MgFe2O4 (space group Imma) by r²SCAN+U (remark: with HSE06's ε∞) => highest Γ-point phonon frequency including LO-TO splitting 733 cm-1